Computed values

PBEsol ΔSCF on r2SCAN+rVV10 geometries predicts that a surface Ir atom (bonded to O and 9 Ir, and to Zr of the adsorbate; 1.3 Å below the adsorbate-free surface's top heavy atom) beside intact adsorbed Zr(NMe2)4 on O-covered Ir(111) (0.25 ML, fcc sites, 2×2) (adsorbed at a surface density of 0.98 × 10¹⁴ per cm²) (remark: its lab check passed, but had no case like this) has an E$_{B}$(Ir 4f7/2) (E$_{F}$ = 0, calibrated to one experimental line) of 60.72 eV and an Ir 4f7/2 binding energy shift relative to the substrate peak of -0.09 eV.